Simulation summary

- gas-phase reaction Cr(CO)6 → Cr(CO)5 + CO: PBE0-D3(BJ) Cr-C distance to the leaving ligand in the reactant 1.891 Å, total Wiberg-Mayer bond order to the leaving ligand 0.76, relaxed force constant of the bond that breaks 241 N/m, Bader charge on the leaving ligand in the reactant -0.19 e, electronic dissociation energy to unrelaxed fragments 199 kJ/mol
- gas-phase reaction CrCp(CO)2(NO) → CrCp(CO)(NO) + CO: PBE0-D3(BJ) Cr-C distance to the leaving ligand in the reactant 1.843 Å, total Wiberg-Mayer bond order to the leaving ligand 0.94, relaxed force constant of the bond that breaks 283 N/m, Bader charge on the leaving ligand in the reactant -0.25 e, electronic dissociation energy to unrelaxed fragments 211 kJ/mol
- the gas-phase reaction Cr(CO)5(PMe3) → Cr(CO)4(PMe3) + CO: PBE0-D3(BJ) Cr-C distance to the leaving ligand in the reactant 1.875 Å, total Wiberg-Mayer bond order to the leaving ligand 0.81, relaxed force constant of the bond that breaks 257 N/m, Bader charge on the leaving ligand in the reactant -0.26 e, electronic dissociation energy to unrelaxed fragments 209 kJ/mol